Calculated properties

When the (110) Fe₂AsSe₃ surface (Pm) is calculated with DFT-r2SCAN, the E_surf is 0.66 J/m^2.
When the (112̄3) Ac₄AgGeP₃ surface (R3m) is calculated with r²SCAN+rVV10, the E_surf is 0.89 J/m^2.